Simulation summary

1. C₂Si₃ (space group C2/m): optPBE-vdW electronic density of states near the Fermi level (within about 0.2 eV) 0.118 states/eV per atom
2. ordered Cr₃Al₀.₅Ga₀.₅N (space group Fm3̄m): r²SCAN electronic density of states near the Fermi level (within about 0.2 eV) 0.912 states/eV per atom
3. ordered Hf₀.₅Ti₁.₅Ge (space group I4mm): LDA electronic density of states near the Fermi level (within about 0.2 eV) 0.862 states/eV per atom
4. titanium niobium phosphide TiNbP₂ (space group P3̄m1), cell parameters taken from TiWP₂: LDA electronic density of states near the Fermi level (within about 0.2 eV) 0.676 states/eV per atom, avg. Fermi velocity v_F 3.215 10⁵ m/s
5. Ti-Ag compound TiAg (space group Pmma), ε_biax = +1.2% in the (010) plane: LDA electronic density of states near the Fermi level (within about 0.2 eV) 1.550 states/eV per atom, avg. Fermi velocity v_F 2.423 10⁵ m/s, DOS spin polarization near E_F -5.47 %, maximum local spin moment 0.159 μ_B
6. AgSn (space group P4/nmm): AM05 electronic density of states near the Fermi level (within about 0.2 eV) 0.423 states/eV per atom
7. ZrVSe₂Te₂ (space group P3m1): rSCAN electronic density of states near the Fermi level (within about 0.2 eV) 0.468 states/eV per atom, DOS spin polarization near E_F 62.08 %, maximum local spin moment 1.586 μ_B
8. Ti2TaRe3 (space group P3m1): optB88-vdW electronic density of states near the Fermi level (within about 0.2 eV) 0.643 states/eV per atom
9. Hf-Pt-Ga compound HfPt₂Ga (space group P6₃/mmc), ε_biax = +1.5% in the (112̄0) plane: LDA electronic density of states near the Fermi level (within about 0.2 eV) 0.441 states/eV per atom
10. barium tin niobium oxide Ba₂SnNbO₆ (space group Fm3̄m): N12-SX electronic density of states near the Fermi level (within about 0.2 eV) 0.157 states/eV per atom
11. Sr-Pt-Zn-Al compound SrPtZnAl₂ (space group I4mm): WC electronic density of states near the Fermi level (within about 0.2 eV) 0.530 states/eV per atom
12. tungsten boride WB₂ (space group Pmmn): r2SCAN+rVV10 electronic density of states near the Fermi level (within about 0.2 eV) 0.149 states/eV per atom
13. Au-Ni compound Au₅Ni (space group P4/mmm), cell parameters taken from Pt₅Ni: AM05 electronic density of states near the Fermi level (within about 0.2 eV) 0.418 states/eV per atom
14. Sr-Rh-Zn compound Sr₂Rh₃Zn (space group R3̄m), cell parameters taken from La₂Rh₃Zn: HSEsol electronic density of states near the Fermi level (within about 0.2 eV) 0.297 states/eV per atom
15. potassium samarium selenide KSmSe₂ (space group R3̄m): TASK electronic density of states near the Fermi level (within about 0.2 eV) 1.155 states/eV per atom, avg. Fermi velocity v_F 0.689 10⁵ m/s, DOS spin polarization near E_F 99.99 %, maximum local spin moment 5.148 μ_B
16. Ba2Rh2Zn (space group Immm): r²SCAN electronic density of states near the Fermi level (within about 0.2 eV) 0.370 states/eV per atom, direction-averaged ω_p 3.509 eV, bulk resistivity × MFP, directional mean 23.27 10⁻¹⁶ Ω m²